First-principles data

two-layer TaFeTe3 by r2SCAN+rVV10 -> normal stiffness 51.4 GPa/nm, shear stiffness 20.9 GPa/nm, gap between the layers' outermost nuclei 2.65 Å
NbSe2Br2 homobilayer (parent space group 12) by r2SCAN+rVV10 -> normal stiffness 42.6 GPa/nm, shear stiffness 9.83 GPa/nm, gap between the layers' outermost nuclei 2.25 Å